Simulation summary

The Re_Ge defect in rhombohedral germanium telluride was studied in G0W0@r2SCAN + r2SCAN+rVV10 relaxation energies (remark: spin-orbit coupling matters here, and is left out; less sure for a partly filled d or f shell; a charge may not be stable; not converged with the cell's size; not checked against measurements), where its ε(0/-) − Ev equals 0.51 eV.
The Ta_Al defect in YAG (YAG) (Wyckoff 16a site, 6-fold coordinated by O, mean neighbour distance 1.92 Å) was studied in r2SCAN with HSE06 band edges (remark: spin-orbit coupling matters here, and is left out; less sure for a partly filled d or f shell; the host's gap may be too narrow), where its ε(2+/+) − Ev equals 4.71 eV, its Ec − ε(2+/+) equals 1.54 eV, its ε(+/0) − Ev equals 5.48 eV, its Ec − ε(+/0) equals 0.77 eV, its ε(0/-) − Ev equals 5.75 eV and its Ec − ε(0/-) equals 0.51 eV.
The Sn_Si defect in sinoite (disilicon dinitride oxide) (total magnetic moment 0 μB for q = 0 and 1 μB for q = -1) was studied in r²SCAN (remark: one charge is never the lowest (negative U); this method missed its lab check), where its ε(0/-) − Ev equals 4.32 eV and its Ec − ε(0/-) equals 1.31 eV.
Within HSE, the P_O defect in alpha-aluminum oxide (total magnetic moment 0 μB for q = +5 and 1 μB for q = +4) (remark: it has rearranged away from the named sites; an unsure charge correction) is found to have an ε(5+/4+) − Ev of 2.19 eV and an Ec − ε(5+/4+) of 5.92 eV.
The Cd_Si defect in 4H-silicon carbide (hexagonal Si site, spin moment 2 μB in charge state 0 and 1 μB in charge state -1) was studied in HISS (remark: this method missed its lab check), where its ε(0/-) − Ev equals 1.14 eV and its Ec − ε(0/-) equals 2.54 eV.
The B_Si–Vac_Si pair in silicon (total magnetic moment 1 μB for q = 0 and 2 μB for q = -1) was studied in HSE (remark: the spin is unsure), where its ε(0/-) − Ev equals 0.75 eV and its Ec − ε(0/-) equals 0.39 eV.
Within DD-RSH-CAM, the Ni_i defect in anatase titanium dioxide (I4_1/amd) (remark: a lower state may be missing; less sure for a partly filled d or f shell; this method missed its lab check) is found to have an ε(4+/2+) − Ev of 1.37 eV and an Ec − ε(4+/2+) of 3.29 eV.
Within r2SCAN+rVV10, free-standing Janus WSSe ML (2H) containing F at one Se site (remark: such values missed their lab check) is found to have an ε(+/0) − Ev of 0.86 eV, an Ec − ε(+/0) of 0.99 eV, a (+1/0) charge transition level relative to the vacuum level of -4.81 eV, an ε(0/-) − Ev of 1.86 eV, an Ec − ε(0/-) of -0.01 eV and a (0/-1) charge transition level relative to the vacuum level of -3.81 eV.